Al4Si4As3P [Cm]; HSE06 (remark: doubtful: it includes the strain energy of another functional's geometry); energy of mixing from AlSiP and AlSiAs in the P3m1 structure 0.648 meV/atom